When a substitutional indium impurity at the germanium site (InGe) in Ge$_{3}$Si$_{3}$N$_{8}$ (R3, No. 146) (1/6 substitution) is calculated with DFT-LDA, the cell parameter a is 9.455 Å, the c lattice constant is 5.798 Å, the average distance from the dopant site to its 4 nearest neighbors is 2.036 Å and the relative change in volume per atom is 3.115 %.